First-principles data

1. Zn$_3$Al$_4$Cr$_2$O$_{12}$ [C2/m]: r²SCAN+U shifted to the HSE06 gap refractive index in the long-wavelength limit 1.85, high-frequency dielectric constant ε$_∞$ 3.42, index of refraction n for 589 nm light 1.87, long-wavelength Δn 0.047, double refraction for 589 nm light 0.051, reciprocal dispersive power 50
2. NaAlCr$_2$O$_8$ [C2/m]: r²SCAN shifted to the HSE06 gap direct absorption onset at α = 1 μm⁻¹ 3.66 eV, computed optical absorption onset relative to E$_g$ 0.09 eV, direct absorption onset at α = 10 μm⁻¹ 3.93 eV, direct-transition absorption coefficient α(589 nm) 0.00 per μm, ideal solar conversion efficiency of a 0.5 micron thick PV cell without phonon-assisted absorption 0.7 %
3. MnTaS$_4$ [Pmn2$_1$]: r²SCAN+rVV10 Bader partial charge averaged over Mn sites 1.32 e, Bader partial charge averaged over Ta sites 1.99 e, Bader partial charge averaged over S sites -0.83 e
4. Sr$_3$Ag$_2$Sn$_7$ [P2/m]: r²SCAN Bader partial charge averaged over Sr sites 1.38 e, Bader partial charge averaged over Ag sites -0.60 e, Bader partial charge averaged over Sn sites -0.42 e
5. Ba$_2$PtAu$_3$Sn$_4$ [P$\bar{4}$m2]: r²SCAN Bader partial charge averaged over Ba sites 1.33 e, Bader partial charge averaged over Pt sites -1.06 e, Bader partial charge averaged over Au sites -1.00 e, Bader partial charge averaged over Sn sites 0.36 e
6. Nb2Mn3Co [R-3m]: r²SCAN maximum local spin magnetic moment μ$_{spin}$ within a sphere 2.75 Bohr magnetons
7. Li2Cu2UTe4 [C2/m]: r²SCAN+rVV10 total magnetic moment per atom 0.00 Bohr magnetons per atom
8. Sr$_2$ScAlO$_5$ [Ima2]: r²SCAN shear modulus 69.7 GPa, Young's modulus 176 GPa, lateral contraction ratio ν 0.26, density ρ 4.39 g/cm3, bulk modulus 120 GPa, universal anisotropy 0.14
9. Sr$_2$Au$_2$In [C2/c]: r²SCAN real dielectric function ε$_1$(633 nm) -11, Im(ε) at 633 nm 11
10. changchengite (BiIrS): HSE computed min. direct gap 1.76 eV, computed energy gap including spin-orbit interaction 1.21 eV, computed SOC-corrected minimum direct gap 1.54 eV
11. La$_3$CuZn [Cmcm]: r²SCAN ΔE$_f$ -0.17 eV atom⁻¹
12. Ni$_7$Sn$_2$SiP$_2$ [I4/mmm]: HSE computed band-gap energy 0.00 eV